Computed values

compound  space group  method  result  measured
nickeline (NiAs)  P6_3/mmc  r2SCAN  calculated density 7.87 g cm⁻³; energy above the lowest-energy combination of other phases 8 meV/atom; energy of cohesion 4.05 eV/atom; D(EF) 0.46 per eV per atom  density 7.8 g/cm³ (nickeline, printed as specific gravity)
tetragonal HfNI  P4/nmm  r2SCAN+D4  calculated density 8.01 g cm⁻³; energy above the lowest-energy combination of other phases 122 meV/atom  -
orthorhombic TlGePS  Pmn2_1  r2SCAN+rVV10  calculated density 5.67 g cm⁻³; energy above the lowest-energy combination of other phases 60 meV/atom; energy of cohesion 3.49 eV/atom  -
tetragonal Ir2RbSb2  I4/mmm  r2SCAN  calculated density 8.92 g cm⁻³; energy above the lowest-energy combination of other phases -7 meV/atom; energy of cohesion 4.39 eV/atom; D(EF) 0.30 per eV per atom  -
CaNi4Zn2  P42/mnm  r2SCAN  calculated density 6.93 g cm⁻³; energy above the lowest-energy combination of other phases 59 meV/atom; energy of cohesion 3.53 eV/atom; D(EF) 0.57 per eV per atom  -
orthorhombic Cd2Ni7B7  Cmcm  r2SCAN  calculated density 7.73 g cm⁻³; energy of cohesion 5.06 eV/atom; D(EF) 0.288 per eV per atom  -
monoclinic Na5N3Cl4  C2/m  r2SCAN  calculated density 2.09 g cm⁻³; energy above the lowest-energy combination of other phases 8 meV/atom; energy of cohesion 3.51 eV/atom  -
rhombohedral InCuNi3Tb  R3m  r2SCAN  calculated density 9.80 g cm⁻³; energy above the lowest-energy combination of other phases 14 meV/atom; D(EF) 0.73 per eV per atom  -